Calculations on the reaction RuCp2 → C10H9Ru* + H* (by C-H scission; RuCp2 = bis(cyclopentadienyl)ruthenium) at a full inhibitor layer of aniline (bound by aniline → C6H6N* + ½ H2; 1.9 per nm²) on bare Ru(0001) (1.57 nm² cell) with r2SCAN+rVV10 yield a net Bader charge of the reacting Ru atom at the TS of 0.07 e, a net Bader charge of the reacting C atom at the TS of -0.25 e and a net Bader charge of the reacting H atom at the TS of 0.01 e.

Calculations on the reaction HfCl4 → HfCl3* + Cl* at a full inhibitor layer of acetic acid (bound by AcOH + OH* → C2H3O2* + H2O; 3.8 per nm²), less one molecule per cell, on Ru(0001) surface covered by disordered RuO$_{2}$ with 3.8 OH/nm² (Ru native-oxide model) (simulation cell cross-section 1.57 nm²) with r2SCAN+rVV10 (remark: one patch of a glass that a learned potential made; the reference layer relaxed to a lower form) yield a net Bader charge of the reacting Ru atom at the TS of 1.20 e, a net Bader charge of the reacting Hf atom at the TS of 2.54 e and a net Bader charge of the reacting Cl atom at the TS of -0.50 e.